At the DFT-r2SCAN level, the (110) surface of Mg2PdO4 (Cmmm) (ending in half a plane of Mg over 2 O, from the bulk band edges) shows an ionization energy of 3.62 eV.